Compound & Symmetry & Functional & Net spin moment (with spin-orbit coupling) [μB per formula unit] \\
\hline
Sc5Ti5Sn6 & Amm2 & r²SCAN & 4.99 \\